| compound | symmetry | system | theory | remark | barrier to splitting adsorbed H2S by a learned potential, which relaxed the structures [eV] | transition-state energy for splitting H2S by a learned potential, which relaxed the structures [eV] | energy of H2S's fragments side by side by a learned potential, which relaxed the structures [eV] |
|---|---|---|---|---|---|---|---|
| orthorhombic V11Ge8 | Pnma | (100) facet | PET-MAD, on structures that it relaxed and DFT didn't | on (100), next to V | 0.07 | -1.08 | -2.52 |